* amorphous InGaZnO4, In atom (bonded to 5 O at 2.05 to 2.23 Å), defect-free, quenched sample 3: LAK on r2SCAN geometries (remark: such values missed their lab check, which had only other elements; a learned potential made the glass) ¹¹⁵In NMR quadrupolar coupling parameter C_Q 303 MHz
* Mo(110)-(2×1) with 0.5 ML of O in threefold hollow sites, surface Mo atom (bonded to O and 10 Mo, and to 2 C of the adsorbate; 1.1 Å below the adsorbate-free surface's top heavy atom) beside intact adsorbed C2H4, adsorbate coverage of 0.89 per nm²: PBEsol ΔSCF on r2SCAN+rVV10 geometries (remark: a bond of the surface opens) BE(Mo 3d5/2) relative to the Fermi edge with single-line experimental calibration 228.03 eV, Mo 3d5/2 CLS relative to the substrate component 0.13 eV
* [TaOF3(OH)(H2O)]⁻ in aqueous solution, geometry: octahedral, multiplicity: 1: ωB97M-V/SMD//B3LYP-D4 with 12 explicit outer waters total IAO charge of the explicit outer hydration shell -0.16 e
* monoclinic hafnium(IV) oxide, F on the O site, charge 0, spin 1/2, on the O site with 3 Hf at a mean 2.08 Å, about C1 symmetry, nucleus: Hf with 7 O at 2.04 to 2.25 Å, 3.53 Å from the atom with the most spin: DD-PBE0 on HSE06 geometries Voronoi atomic spin population ρ 0.011 electrons
* Si(111) capped by a monolayer of H, one on each topmost Si, etch step (*Si)3SiF + F2(g) → (*Si)2SiF2 + *SiF (F2 breaking the Si-Si back bond), in-plane supercell area: 1.15 nm2: r2SCAN+rVV10 difference in zero-point vibrational energy between the product and the separated reactants 0.08 eV
* PhEt adsorbed on α-cristobalite SiO2(101) with 4.9 single silanols per nm², coverage 0.61 per nm², intact: ωB97M-V//r2SCAN+rVV10 (remark: the same calculation in r2SCAN+rVV10 missed its lab check) adsorbate binding energy Eb (more negative = stronger binding) -0.73 eV
* gas-phase reaction Ru(cyclo[CHCHCHCHN])(EtCp) + Si(NH2)4 → Ru(NHSi(NH2)3)(EtCp) + cyclo[CHCHCHCHNH], second reactant: a molecular model of an amino group; surface modeled: silicon nitride: transition-state theory with Eckart tunneling on PBE0-D3(BJ)//ωB97X-D3(BJ) (remark: not checked against measurements; another of the model's groups binds in the highest saddle, which may lie too low) log10 of the high-pressure-limit rate constant (cm³ molecule⁻¹ s⁻¹) at 100 °C -27.7, log10 of the high-pressure-limit rate constant (cm³ molecule⁻¹ s⁻¹) at 200 °C -25.2, log10 of the high-pressure-limit rate constant (cm³ molecule⁻¹ s⁻¹) at 300 °C -23.5, log10 of the high-pressure-limit rate constant (cm³ molecule⁻¹ s⁻¹) at 400 °C -22.3
* Cu substituting for W at the (114)[1-10] symmetric tilt grain boundary in C11b WSi2, substituting for W 0.1 Å from the boundary plane, one solute atom per 0.82 nm²: DFT-r2SCAN (remark: not checked against measurements) bulk-to-segregation-site energy difference for the solute, substitutional in bulk WSi2 as reference (negative = exothermic segregation) -1.30 eV
* copper (Fm-3m), unsupported (111) film with a thickness of 0.62 nm, made, slab of 3 atomic layers, ordered Cl adlayer (9 atoms/nm²) on the top surface: DFT-r2SCAN DOS(EF) normalised by the number of atoms in the conductor 0.307 states/(eV atom)
* alpha-germanium, B-vacancy complex (B_Ge–V_Ge), at the measured lattice, charge 0, spin 1/2, about Cs symmetry, nucleus: Ge with 4 Ge at 2.45 to 2.46 Å, 6.26 Å from the atom with the most spin, mean of 2 alike: DFT-HSE06 (remark: sensitive to the k-mesh) Voronoi atomic spin population ρ 0.019 electrons, atomic s spin population ρs (PAW sphere) 0.002 electrons, p-orbital spin population in the atom's PAW sphere 0.009 electrons
* gaseous RuCl2(CO)4, name: tetracarbonyldichlororuthenium: binary-encounter-Bethe (BEB) theory on Hartree-Fock orbitals with an ωB97M-V threshold (remark: not checked against measurements; Hartree-Fock's electronic state may differ from DFT's) electron collisional ionisation rate coefficient in a Maxwellian plasma with kT_e = 2 eV 5e-16 m³/s, electron collisional ionisation rate coefficient in a Maxwellian plasma with kT_e = 3 eV 3.9e-15 m³/s, electron collisional ionisation rate coefficient in a Maxwellian plasma with kT_e = 5 eV 2.5e-14 m³/s, electron collisional ionisation rate coefficient in a Maxwellian plasma with kT_e = 10 eV 1.3e-13 m³/s
* a free-standing (112) film of 5 cation layers cut from tetragonal (P42/nmc) Hf0.5Zr0.5O2, indexed on a 3.6 × 3.6 × 5.2 Å cell, Hf and Zr in alternate planes, bare: r2SCAN+rVV10 (remark: not checked against measurements; the film left that phase as it relaxed, and what it became depends on the search) mean d(M–O_2c) at the surface 2.03 Å, average net atomic charge (Bader) of surface oxygen with 2 cation neighbors -1.25 e, mean d(M–O_3c) at the surface 2.12 Å, average net atomic charge (Bader) of surface oxygen with 3 cation neighbors -1.31 e